Simulation summary

crystal  symmetry  system  method  remark  electron affinity [eV]
InSb$_5$Se$_4$Te$_5$  -  two-dimensional (2D) nanosheet  optB88-vdW  doubtful  4.57
Sr$_3$Cu$_2$O$_5$(0 1 0) surface  Immm  film thickness 5.9 Å  HSE06  -  3.09
Cd$_3$Hg$_2$Se$_5$(11$\bar{2}$0) surface  R3m  film thickness 4.3 Å  HSE06  -  3.72
SrAg$_4$(1 0 0) surface  I4/mmm  film thickness 4.3 Å  HSE06  doubtful  3.61
SrH4N2  I41/amd  (110) surface, 5.8 Å film  r2SCAN  -  1.50
Ca$_3$InN$_3$(0001) surface  P6$_3$/m  film thickness 10.0 Å  HISS+SOC  -  2.54
rhombohedral V$_2$O$_3$(11$\bar{2}$0) surface  -  film thickness 7.2 Å  HSE06  doubtful  4.13
Pb4SnS4Te  R3m  (11-20) surface, 6.3 Å film  HSE03  doubtful: the cells may differ in a second way, such as a distortion that only some of them made, so their differences needn't come from the stated change  3.80